Calculated properties

1. monoclinic Ca2BiF [P21/c]: r2SCAN meta-GGA mean electron effective mass 0.41 m_e